- VNi12Sn3 (P4/mmm): r2SCAN meta-GGA interband ε2 (3 eV) 11, interband ε2 (5 eV) 8.0
- Ni<sub>5</sub>Sn<sub>5</sub>TaTi<sub>4</sub> (R3m, no. 160): r2SCAN meta-GGA mean interband ε2 from 800 to 2500 nm 3.9
- Li<sub>3</sub>Mg<sub>2</sub>MoO<sub>6</sub> (C2/m, no. 12): HSE06 hybrid DFT sizes of the largest moments within atomic spheres (Mo) 0.52 μB
- Cl<sub>5</sub>NbRb<sub>2</sub>S (I4mm, no. 107): r2SCAN+rVV10 bulk over shear modulus 1.95, longitudinal sound speed 3.15 km/s, transverse sound speed 1.74 km/s, mean sound speed 1.94 km/s, Debye temperature 191 K, minimum lattice thermal conductivity 0.41 W/(m K)
- In<sub>9</sub>Sr<sub>3</sub>Zn<sub>2</sub> (Immm, no. 71): r2SCAN meta-GGA mean Bader basin volume (Sr) 20.8 Å³, mean Bader basin volume (Zn) 21.7 Å³, mean Bader basin volume (In) 29.5 Å³
- Ag<sub>2</sub>CuMnO<sub>4</sub> (P2/m, no. 10): r2SCAN+U formation energy -1.0 eV/atom
- CoSb3 (Im-3): r2SCAN meta-GGA computed least direct gap with spin-orbit coupling 0.40 eV [lab value: band gap 0.2 eV (skutterudite, approximate value)]
- GeS (P4/m): r2SCAN+rVV10 mean Bader basin volume (Ge) 21.2 Å³, mean Bader basin volume (S) 27.3 Å³
- Cl<sub>5</sub>K<sub>2</sub>LiSr (Cmc2<sub>1</sub>, no. 36): r2SCAN+rVV10 field gradient Vzz (Li) 0.086 ×10²¹ V/m², field gradient's asymmetry (Li) 0.35, quadrupole coupling size (Li) 0.083 MHz, highest NQR line (Li) 0.042 MHz, field gradient Vzz (Sr) -1.80 ×10²¹ V/m², field gradient's asymmetry (Sr) 0.77
- LaNi2GeP (I4mm): r2SCAN meta-GGA colour CIELAB (L*) 74, colour CIELAB (a*) -1, colour CIELAB (b*) 10, colour CIELAB (C*) 10
- CoNiSc<sub>2</sub> (Fm-3m, no. 225): r2SCAN meta-GGA site moments (Sc) -0.18 μB, site moments (Co) 1.38 μB, site moments (Ni) 0.58 μB
- Au<sub>4</sub>Ba<sub>3</sub>Ca (P4/mmm, no. 123): r2SCAN meta-GGA interband ε2 (3 eV) 7.6, interband ε2 (5 eV) 5.5